Computed values

With PET-OMat-S (machine-learned potential), we obtain for ErNi4Ag (F-43m) (-1.5% biaxial strain in the (001) plane) an energy relative to the unstrained cell of 4.446 meV/atom and a mean in-plane stress, positive in tension of -3.494 GPa.